First-principles data

Compound, System, Functional, Remark, Result
gas-phase abstraction Rh(Me-amd)(CO)2 + CH3 → Rh(CH3NC(CH3)NCH2)(CO)2 + CH4, "Me-amd: N,N'-dimethylacetamidinate", ωB97X-D3(BJ), -, "activation entropy at 298 K and 1 bar (from separated reactants, doublet path) -136.2 J/(mol K); zero-point contribution to the activation enthalpy (from separated reactants, doublet path) -2.3 kJ/mol"
bimolecular oxidative-addition reaction between Pt(CH3)2(g) and HF(g) producing PtH(CH3)2F(g), -, ωB97X-D3(BJ), -, "activation entropy at 298 K and 1 bar (from separated reactants, singlet path) -133.3 J/(mol K); zero-point contribution to the activation enthalpy (from separated reactants, singlet path) 0.4 kJ/mol"
gas-phase reaction of Ti(CH3)Cl3 with CH3CH(CH3)OH to form Ti(CH3CH(CH3)O)Cl3 by proton transfer and CH4 elimination, -, ωB97X-D3(BJ), -, "activation entropy at 298 K and 1 bar (from separated reactants, singlet path) -186.5 J/(mol K); zero-point contribution to the activation enthalpy (from separated reactants, singlet path) -2.8 kJ/mol"
gas-phase protolysis SiH(N(CH3)2)3 + HCl → SiCl(N(CH3)2)3 + H2, -, ωB97X-D3(BJ), -, "activation entropy at 298 K and 1 bar (from separated reactants, singlet path) -146.7 J/(mol K); zero-point contribution to the activation enthalpy (from separated reactants, singlet path) 6.8 kJ/mol"
the gas-phase insertion Sn(CH3)4 + GeH2 → Sn(GeH2CH3)(CH3)3, -, ωB97X-D3(BJ), -, "activation entropy at 298 K and 1 bar (from separated reactants, singlet path) -156.4 J/(mol K); zero-point contribution to the activation enthalpy (from separated reactants, singlet path) 10.5 kJ/mol"
the gas-phase silylation ZrCl4 + Si2Cl6 → Zr(SiCl3)Cl3 + SiCl4, -, ωB97X-D3(BJ), -, "activation entropy at 298 K and 1 bar (from separated reactants, singlet path) -187.3 J/(mol K); zero-point contribution to the activation enthalpy (from separated reactants, singlet path) 2.8 kJ/mol"
gas-phase oxidative addition NbCp(CO)3 + CH3CH2I → Nb(C2H5)CpI(CO)3, -, ωB97X-D3(BJ), -, "activation entropy at 298 K and 1 bar (from separated reactants, singlet path) -185.1 J/(mol K); zero-point contribution to the activation enthalpy (from separated reactants, singlet path) -0.1 kJ/mol"
gas-phase protolysis Co(EtCp)2 + N2H4 → Co(NH2NH)(EtCp) + EtCpH, EtCpH: 1-ethylcyclopentadiene, ωB97X-D3(BJ), -, "activation entropy at 298 K and 1 bar (from separated reactants, doublet path) -168.1 J/(mol K); zero-point contribution to the activation enthalpy (from separated reactants, doublet path) -3.9 kJ/mol"
homogeneous gas reaction in which SnCl2 and SiH(CH3)3 swap ligands to yield SnHCl and SiCl(CH3)3, -, ωB97X-D3(BJ), -, "activation entropy at 298 K and 1 bar (from separated reactants, singlet path) -170.6 J/(mol K); zero-point contribution to the activation enthalpy (from separated reactants, singlet path) 1.6 kJ/mol"
gas-phase abstraction step Ni(TMEDA)Cl2 + F → Ni(CH3N(CH3)CH2CHN(CH3)CH3)Cl2 + HF, tmeda: tetramethylethylenediamine, ωB97X-D3(BJ), spin-contaminated, "activation entropy at 298 K and 1 bar (from separated reactants, doublet path) -111.9 J/(mol K); zero-point contribution to the activation enthalpy (from separated reactants, doublet path) -9.2 kJ/mol"
gas-phase ligand exchange MoH2(EtCp)2 + Al(CH3)3 → MoH(EtCp)2(CH3) + AlH(CH3)2, -, ωB97X-D3(BJ), -, "activation entropy at 298 K and 1 bar (from separated reactants, singlet path) -197.8 J/(mol K); zero-point contribution to the activation enthalpy (from separated reactants, singlet path) 4.4 kJ/mol"
gas-phase reaction of RhCl3 with HN(CH3)2 to form Rh(N(CH3)2)Cl2 by proton transfer and HCl elimination, -, ωB97X-D3(BJ), a ground state's spin is unsure, "activation entropy at 298 K and 1 bar (from separated reactants, triplet path) -159.2 J/(mol K); zero-point contribution to the activation enthalpy (from separated reactants, triplet path) -8.9 kJ/mol"
gas-phase ligand exchange Pt(CH3)2(cod) + BCl3 ⟶ Pt(CH3)Cl(cod) + BCl2CH3, "cod: 1,5-cyclooctadiene", ωB97X-D3(BJ), -, "activation entropy at 298 K and 1 bar (from separated reactants, singlet path) -188.9 J/(mol K); zero-point contribution to the activation enthalpy (from separated reactants, singlet path) 6.3 kJ/mol"
homogeneous gas reaction in which ZrCl4 and GeH4 swap ligands to yield ZrHCl3 and GeH3Cl, -, ωB97X-D3(BJ), -, "activation entropy at 298 K and 1 bar (from separated reactants, singlet path) -138.2 J/(mol K); zero-point contribution to the activation enthalpy (from separated reactants, singlet path) 6.1 kJ/mol"
gas-phase reaction WBr5 + HCOOH → W(HCOO)Br4 + HBr, -, ωB97X-D3(BJ), -, "activation entropy at 298 K and 1 bar (from separated reactants, doublet path) -161.7 J/(mol K); zero-point contribution to the activation enthalpy (from separated reactants, doublet path) -9.6 kJ/mol"
the gas-phase protolysis Rh(CH2CHCHCH2)Cp + PH3 → Rh(CH2CHCHCH2)(PH2) + CpH, -, ωB97X-D3(BJ), -, "activation entropy at 298 K and 1 bar (from separated reactants, singlet path) -151.4 J/(mol K); zero-point contribution to the activation enthalpy (from separated reactants, singlet path) -2.9 kJ/mol"
homogeneous gas reaction in which RuH(O)F3 and SiH4 swap ligands to yield RuH2(O)F2 and SiH3F, -, ωB97X-D3(BJ), "a species has a lower, rearranged form", "activation entropy at 298 K and 1 bar (from separated reactants, singlet path) -149.0 J/(mol K); zero-point contribution to the activation enthalpy (from separated reactants, singlet path) 5.8 kJ/mol"
"gas-phase reaction W((CH3)3CN)2(N(CH3)2)2 + N2H4 ⟶ W((CH3)3CNH)((CH3)3CN)(N(CH3)2)2(NH2NH), an addition", -, ωB97X-D3(BJ), -, "activation entropy at 298 K and 1 bar (from separated reactants, singlet path) -204.8 J/(mol K); zero-point contribution to the activation enthalpy (from separated reactants, singlet path) -1.6 kJ/mol"
formation of IrH(Me-amd)(CH3O)(CO) from Ir(Me-amd)(CO) and CH3OH by gas-phase oxidative addition, "Me-amd: N,N'-dimethylacetamidinate", ωB97X-D3(BJ), -, "activation entropy at 298 K and 1 bar (from separated reactants, singlet path) -179.6 J/(mol K); zero-point contribution to the activation enthalpy (from separated reactants, singlet path) -6.1 kJ/mol"